First-principles data

Q: What does r²SCAN give for the (11-20) surface plane of Ba₂Zn₂O₂SeTe (P3m1) (10.5 Å slab)?
A: The specific surface energy is 0.43 J/m^2.

Q: What does r²SCAN give for the (11-20) surface plane of lanthanum bismuth sulfide (La₃Bi₂S) (P-3m1) (4.5 Å slab)?
A: The specific surface energy is 0.80 J/m^2.

Q: What does DFT-LDA give for the (0 1 0) surface plane of cesium thallium antimonide (Cs₂TlSb) (P2₁/m) (7.1 Å slab) (remark: doubtful: it includes the strain energy of another functional's geometry)?
A: The specific surface energy is 0.29 J/m^2.

Task: estimate the PET-OMat-S (machine-learned potential) result for the (1 1 0) surface plane of YSc₈ intermetallic (I4/mmm) (13.8 Å slab).
Answer: specific surface energy 1.00 J/m^2

Q: What does r²SCAN give for the (1 1 0) surface plane of Sc₃Hf₄Zr₄ intermetallic (Immm) (7.7 Å slab)?
A: The specific surface energy is 1.62 J/m^2.

Task: estimate the HISS result for the (1 0 0) surface plane of zirconium tantalum silicide (ZrTaSi) (P4/nmm) (9.5 Å slab) (remark: doubtful: it includes the strain energy of another functional's geometry).
Answer: specific surface energy 2.80 J/m^2

Q: What does PET-OMat-S (machine-learned potential) give for the (1 0 0) surface plane of yttrium iridium gallium silicide (YIr₂GaSi) (P4/nmm) (10.2 Å slab)?
A: The specific surface energy is 1.54 J/m^2.

Task: estimate the HSE result for the (1 0 0) surface plane of silver copper aluminum telluride (AgCuAl₂Te₄) (I-42m) (12.1 Å slab).
Answer: specific surface energy 0.73 J/m^2

Q: What does r2SCAN+SOC give for the (010) surface of Ti5WGe2Si2 (Cmmm) (8.7 Å film) (remark: doubtful: it includes the strain energy of another functional's geometry)?
A: The specific surface energy is 1.32 J/m^2.

Q: What does HSE give for the (0 1 0) surface plane of hafnium platinum germanide (Hf₂PtGe₂) (C2/m) (4.0 Å slab) (remark: doubtful: it includes the strain energy of another functional's geometry)?
A: The specific surface energy is 1.73 J/m^2.

Task: estimate the r²SCAN result for the (1 0 0) surface plane of CrRh₂Co intermetallic (I4/mmm) (5.6 Å slab).
Answer: specific surface energy 2.32 J/m^2

Task: estimate the optPBE-vdW result for the (1 0 0) surface plane of BeZnGe₂As₄ (I-42m) (13.8 Å slab) (remark: doubtful: it includes the strain energy of another functional's geometry).
Answer: specific surface energy 0.94 J/m^2

Task: estimate the r²SCAN result for the (11-20) surface of CaY2Te3 (P-3m1) (8.7 Å film).
Answer: specific surface energy 0.73 J/m^2

Task: estimate the PET-OMat-S+D3(BJ) (machine-learned potential) result for the (11-20) surface plane of InGa₄PAs₄ (R3m) (8.1 Å slab).
Answer: specific surface energy 0.74 J/m^2

Q: What does GGA-PBEsol give for the (0 0 1) surface plane of thallium iron bromide (TlFeBr₄) (Pnna) (5.1 Å slab) (remark: not the ground state)?
A: The specific surface energy is 0.04 J/m^2.

Q: What does HISS+SOC give for the (100) surface of FrCuO (Cmcm) (6.1 Å film) (remark: doubtful: it includes the strain energy of another functional's geometry)?
A: The specific surface energy is 0.15 J/m^2.